According to DFT-PBE, hexagonal Ge5C in #189 (+1% biaxial strain parallel to (0001)) has a lattice strain Δd/d0 of the (0001) planes of -0.156 %.